We ran DFT-PBE on CdCoO2 (P-4m2) (remark: not the ground state) and found that its density of states within about 0.2 eV of the Fermi energy is 0.496 states/eV per atom, its Fermi velocity averaged over the Fermi surface is 1.679 10⁵ m/s, its degree of spin polarisation around EF is -90.23 % and its highest spin magnetic moment among all atomic sites is 2.407 μ_B.
We ran DFT-PBEsol on Ir3Cu3Al2 (R-3m) and found that its density of states within about 0.2 eV of the Fermi energy is 0.656 states/eV per atom.
We ran DFT (LDA) on NiSi2 (Fm-3m) (+1.5% biaxial strain in the (001) plane) and found that its density of states within about 0.2 eV of the Fermi energy is 0.301 states/eV per atom, its Fermi velocity averaged over the Fermi surface is 6.845 10⁵ m/s, its strain-induced change in total energy is 2.340 meV per atom and its half-trace of the in-plane stress tensor (compression negative) is 1.998 GPa.
We ran DFT-PBE on CaTa2Pb2 (P4/nmm) and found that its density of states within about 0.2 eV of the Fermi energy is 1.387 states/eV per atom.